Computed values

We ran r2SCAN on YCoRu2Ga4 (R-3m, No. 166) and found that its gallium 4s occupation number per atom is 1.0, its barycentre of the filled part of the Ga 4s band referenced to the Fermi energy is -7.15 eV, its gallium 4p occupation number per atom is 2.1 and its barycentre of the filled part of the Ga 4p band referenced to the Fermi energy is -3.61 eV.
We ran r2SCAN on CaInGe (C2/m) and found that its germanium 4p occupation number per atom is 3.3 and its barycentre of the filled part of the Ge 4p band referenced to the Fermi energy is -2.83 eV.
We ran r2SCAN on ZnNbO3F (C2/m, No. 12) and found that its zinc 3d occupation number per atom is 9.9, its band center ε_3d − E_VBM of occupied Zn states is -3.86 eV, its niobium 4d occupation number per atom is 2.5, its band center ε_4d − E_VBM of occupied Nb states is -3.42 eV, its oxygen 2p occupation number per atom is 4.9 and its band center ε_2p − E_VBM of occupied O states is -2.28 eV.
When VCr (Pm-3m, No. 221) is calculated with r2SCAN, the vanadium 3d occupation number per atom is 3.9, the barycentre of the filled part of the V 3d band referenced to the Fermi energy is -1.56 eV, the chromium 3d occupation number per atom is 5.2 and the barycentre of the filled part of the Cr 3d band referenced to the Fermi energy is -1.59 eV.
We ran r2SCAN on Ca3Zn4Ge2 (C2/m) and found that its zinc 3d occupation number per atom is 10, its barycentre of the filled part of the Zn 3d band referenced to the Fermi energy is -7.53 eV, its germanium 4s occupation number per atom is 1.7, its barycentre of the filled part of the Ge 4s band referenced to the Fermi energy is -8.50 eV, its germanium 4p occupation number per atom is 4.3 and its barycentre of the filled part of the Ge 4p band referenced to the Fermi energy is -2.24 eV.
When ScRh3Zn2 (P-3m1, No. 164) is calculated with r2SCAN, the scandium 3d occupation number per atom is 1.9, the barycentre of the filled part of the Sc 3d band referenced to the Fermi energy is -2.62 eV, the rhodium 4d occupation number per atom is 8.6, the barycentre of the filled part of the Rh 4d band referenced to the Fermi energy is -2.18 eV, the zinc 3d occupation number per atom is 10 and the barycentre of the filled part of the Zn 3d band referenced to the Fermi energy is -6.82 eV.
When MnIr3 (P63/mmc, No. 194) is calculated with r2SCAN, the manganese 3d occupation number per atom is 5.6, the barycentre of the filled part of the Mn 3d band referenced to the Fermi energy is -2.84 eV, the iridium 5d occupation number per atom is 7.9 and the barycentre of the filled part of the Ir 5d band referenced to the Fermi energy is -3.70 eV.
When Zn2NiAsO6 (C2/c) is calculated with r2SCAN+U, the zinc 3d occupation number per atom is 9.9, the band center ε_3d − E_VBM of occupied Zn states is -4.57 eV, the nickel 3d occupation number per atom is 8.1, the band center ε_3d − E_VBM of occupied Ni states is -3.30 eV, the arsenic 4s occupation number per atom is 0.6 and the band center ε_4s − E_VBM of occupied As states is -9.83 eV.
We ran r2SCAN on CdAsO2F (P21/m, No. 11) and found that its oxygen 2p occupation number per atom is 5.0, its band center ε_2p − E_VBM of occupied O states is -3.61 eV, its fluorine 2p occupation number per atom is 5.8 and its band center ε_2p − E_VBM of occupied F states is -3.45 eV.
When HgGa2Te3Se (P1) is calculated with r2SCAN+rVV10, the mercury 5d occupation number per atom is 10, the band center ε_5d − E_VBM of occupied Hg states is -6.80 eV, the gallium 4s occupation number per atom is 1.1, the band center ε_4s − E_VBM of occupied Ga states is -6.99 eV, the gallium 4p occupation number per atom is 1.9 and the tellurium 5s occupation number per atom is 1.7.
When Ni5Pt2Cu2 (C2/m, No. 12) is calculated with r2SCAN, the nickel 3d occupation number per atom is 8.8, the barycentre of the filled part of the Ni 3d band referenced to the Fermi energy is -2.09 eV, the platinum 5d occupation number per atom is 9.1, the barycentre of the filled part of the Pt 5d band referenced to the Fermi energy is -3.84 eV, the copper 3d occupation number per atom is 9.7 and the barycentre of the filled part of the Cu 3d band referenced to the Fermi energy is -2.84 eV.
When NbCuGe (Pnma, No. 62) is calculated with r2SCAN, the germanium 4p occupation number per atom is 3.2 and the barycentre of the filled part of the Ge 4p band referenced to the Fermi energy is -4.14 eV.
When C17H7BrMnNO4 (P-1, No. 2) is calculated with r2SCAN+rVV10, the carbon 2p occupation number per atom is 2.6, the band center ε_2p − E_VBM of occupied C states is -5.27 eV, the oxygen 2p occupation number per atom is 4.4, the band center ε_2p − E_VBM of occupied O states is -6.46 eV, the bromine 4p occupation number per atom is 5.0 and the band center ε_4p − E_VBM of occupied Br states is -2.80 eV.
We ran r2SCAN+rVV10 on Tl2AgSrCl5 (Cmc21, No. 36) and found that its thallium 6s occupation number per atom is 2.0, its band center ε_6s − E_VBM of occupied Tl states is -3.25 eV, its thallium 6p occupation number per atom is 0.8, its silver 4d occupation number per atom is 9.9, its band center ε_4d − E_VBM of occupied Ag states is -1.67 eV and its chlorine 3p occupation number per atom is 5.6.
We ran r2SCAN+rVV10 on Cs2KThAt6 (P4/mmm) and found that its cesium 5p occupation number per atom is 6.0, its barycentre of the filled part of the Cs 5p band referenced to the Fermi energy is -11.35 eV, its potassium 3p occupation number per atom is 5.8, its barycentre of the filled part of the K 3p band referenced to the Fermi energy is -16.15 eV, its thorium 6d occupation number per atom is 2.7 and its barycentre of the filled part of the Th 6d band referenced to the Fermi energy is -3.93 eV.
We ran r2SCAN on RuAl14 (P42/mnm) and found that its ruthenium 4d occupation number per atom is 7.7, its barycentre of the filled part of the Ru 4d band referenced to the Fermi energy is -2.92 eV, its aluminum 3p occupation number per atom is 2.1 and its barycentre of the filled part of the Al 3p band referenced to the Fermi energy is -4.50 eV.